Calculated properties

Q: What does r2SCAN give for an O atom (bonded to 3 In and 1 Zn; 3.92 Å from the defect) at interstitial H (charge -1; as H on metal; nearest metals In at 1.9 Å, In at 2.0 Å, Zn at 3.3 Å, Zn at 3.3 Å and Ga at 3.3 Å) in amorphous InGaZnO4 (a-InGaZnO4) (remark: such values missed their lab check; a learned potential made the glass; usually not the lowest form at this charge)?
A: The nuclear quadrupole coupling constant C_Q of ¹⁷O is 3.47 MHz and the quadrupole asymmetry parameter η is 0.84.